r²SCAN+rVV10 predicts that C₃₀H₃₀N₂O₁₆Y₂ in No. 2 has a C 2p orbital occupancy per atom of 2.6, a barycentre of the filled part of the C 2p band referenced to the valence band edge Ev of -4.47 eV, an O 2p orbital occupancy per atom of 4.7 and a barycentre of the filled part of the O 2p band referenced to the valence band edge Ev of -2.81 eV.